Crystal	Symmetry	System	Method	Result
Bi4SiTe7(0001) slab	P-3m1	terminated by Te over Bi and Te, from the bulk band edges	r²SCAN+rVV10	EA 4.26 eV
MnIr2Te6(010) slab	C2/m	terminated by MnIr2Te6 over MnIr2Te6	DFT-r2SCAN	surface energy per unit area 0.80 J/m²